Within SevenNet-l3i5 (machine-learned potential), the (100) surface of VTaO4 (space group I-4m2) (5.8 Å film) is found to have an E_surf of 0.93 J m⁻².
Co2NiSi6 (space group P-3m1) was studied in DFT (PBEsol), where its cell volume per atom equals 12.7 Å³ per atom.
Within DFT-LDA, FeNiO2 (space group P4/mmm) is found to have a largest atomic spin magnetic moment of 3.643 μB.
Within PET-OMAD-S (machine-learned potential), TiNb2N3 (space group Cmcm) is found to have a lowest zone-center optical phonon frequency (negative if imaginary) of 167.8 cm-1.